[HSE] tetragonal CdCs₂F₄ in I4/mmm, No. 139: calculated lowest direct bandgap = 7.02 eV
[r²SCAN] orthorhombic dicalcium plumbide (Ca₂Pb) in Pnma, No. 62: magnetization M = 0.00 μB per atom
[HSE] PbBiO2F in Pm: calculated lowest direct bandgap = 3.28 eV
[r²SCAN] Co3P in I-4: magnetovolume expansion = 3.83 %, degree of lattice deformation between the magnetic and nonmagnetic structures = 0.97 %
[r²SCAN] tetragonal AuPtPd₄Eu₂ in P4/mmm, No. 123: ρ = 12.78 g/cc, energy above the lowest-energy combination of other phases = 80 meV/atom, cohesive energy of the solid = 4.36 eV/atom, Fermi-level density of states = 1.59 per eV per atom
[r²SCAN] tetragonal CsAlC₂N₄ in I4/mcm, No. 140: r2SCAN electronic dielectric constant = 2.67
[r²SCAN+rVV10] monoclinic CdCu₂O₄ in P2/c, No. 13: rigidity modulus = 27 GPa, E = 73 GPa
[r²SCAN] monoclinic PtAgF₆ in C2/c, No. 15: mean atomic volume = 13.8 Å3/atom
[r²SCAN] tetragonal AlEuHO₂ in P4/mmm, No. 123: formation enthalpy = -2.42 eV/atom
[HSE] tetragonal Hg₂TlLi₃Te₄ in I4̄m2, No. 119: calculated E_gap = 1.58 eV
[HSE] trigonal Sn₂Ra in P3̄m1, No. 164: calculated lowest direct bandgap = 0.55 eV
[GGA-PBE] LaSeBr in Pnma: mean atomic volume = 28.2 Å3/atom
[HSE] rhombohedral GaBe₃AsTe₃ in R3m, No. 160: calculated lowest direct bandgap = 2.09 eV
[HSE] MoSeI in F-43m: calculated lowest direct bandgap = 1.88 eV
[HSE] cubic AgLi₂Sb in F4̄3m, No. 216: calculated lowest direct bandgap = 0.84 eV, ρ = 5.59 g/cc, energy above the lowest-energy combination of other phases = -37 meV/atom
[GGA-PBEsol] monoclinic AuPt₃CuS₄ in P2₁, No. 4: formation enthalpy = -0.32 eV/atom